Within ωB97M-V//ωB97X-D3(BJ), the gas-phase dissociation Ge(NH2)(dmamp)⁺ → Ge(dmamp) + NH2⁺ (dmamp: 1-dimethylamino-2-methyl-2-propoxo) (remark: not checked against measurements) is found to have a D(0 K) of 7.54 eV. the gas-phase dissociation W(CO)4(NCMe)⁻ → W(CO)4⁻ + MeCN (NCMe: acetonitrile) was studied in ωB97M-V//ωB97X-D3(BJ) (remark: not checked against measurements; the ion may have a lower form), where its D(0 K) equals 1.17 eV. the gas-phase dissociation SiCl3(hmds)⁻ → SiCl2(hmds) + Cl⁻ (hmds: bis(trimethylsilyl)amido) was studied in ωB97M-V//ωB97X-D3(BJ) (remark: not checked against measurements), where its D(0 K) equals 1.54 eV. Within ωB97M-V//ωB97X-D3(BJ), the gas-phase dissociation Zr(OMe)3(OSiMe3)⁺ → Zr(OMe)2(OSiMe3)⁺ (rearranged) + OCH3 (remark: not checked against measurements) is found to have a D(0 K) of 1.72 eV. the gas-phase dissociation CrO2(OH)(OtBu)⁺ → CrO2(OH) + OtBu⁺ (rearranged) was studied in ωB97M-V//ωB97X-D3(BJ) (remark: not checked against measurements; the double hybrid and the other functionals disagree; the ion is at best metastable), where its D(0 K) equals -0.98 eV. Within ωB97M-V//ωB97X-D3(BJ), the gas-phase dissociation RhCp(vtms)⁻ (rearranged) → Rh(vtms)⁻ + Cp (vtms: vinyltrimethylsilane) (remark: not checked against measurements) is found to have a D(0 K) of 3.94 eV. the gas-phase dissociation Te(NH2)(OtBu)⁺ → Te(NH2)⁺ + OtBu was studied in ωB97M-V//ωB97X-D3(BJ) (remark: not checked against measurements; a ground state's spin is unsure), where its D(0 K) equals 2.91 eV. the gas-phase dissociation SnH3(SMe)⁺ → SnH3 + SMe⁺ (rearranged) was studied in ωB97M-V//ωB97X-D3(BJ) (remark: not checked against measurements), where its D(0 K) equals 2.18 eV. the gas-phase dissociation Sc(NH2)(OEt)2⁻ → Sc(NH2)(OEt)⁻ + OEt was studied in ωB97M-V//ωB97X-D3(BJ) (remark: not checked against measurements; a structure keeps a stray imaginary mode), where its D(0 K) equals 4.43 eV. Within ωB97M-V//ωB97X-D3(BJ), the gas-phase dissociation NiF(iPr-amd)⁻ → NiF⁻ + iPr-amd (iPr-amd: N,N'-diisopropylacetamidinato) (remark: not checked against measurements; a ground state's spin is unsure; an electronic state is unsure) is found to have a D(0 K) of 3.55 eV. Within ωB97M-V//ωB97X-D3(BJ), the gas-phase dissociation Sc(allyl)3⁺ → Sc(allyl)2 + allyl⁺ (remark: not checked against measurements) is found to have a D(0 K) of 3.85 eV. Within ωB97M-V//ωB97X-D3(BJ), the gas-phase dissociation MgPh2⁻ → MgPh + Ph⁻ (remark: not checked against measurements) is found to have a D(0 K) of 2.50 eV. Within ωB97M-V//ωB97X-D3(BJ), the gas-phase dissociation Ni(CO)3(NCMe)⁺ → Ni(CO)2(NCMe)⁺ (rearranged) + CO (NCMe: acetonitrile) (remark: not checked against measurements; far from the other functionals; the double hybrid and the other functionals disagree) is found to have a D(0 K) of 0.60 eV. the gas-phase dissociation CoCp(PMe3)⁺ → CoCp⁺ + PMe3 was studied in ωB97M-V//ωB97X-D3(BJ) (remark: not checked against measurements), where its D(0 K) equals 2.80 eV. the gas-phase dissociation W(O)Et4⁻ → WEt4 + O⁻ was studied in ωB97M-V//ωB97X-D3(BJ) (remark: not checked against measurements), where its D(0 K) equals 6.79 eV. the gas-phase dissociation GeMe3(NMe2)⁺ → GeMe3 + NMe2⁺ (rearranged) was studied in ωB97M-V//ωB97X-D3(BJ) (remark: not checked against measurements), where its D(0 K) equals 1.76 eV.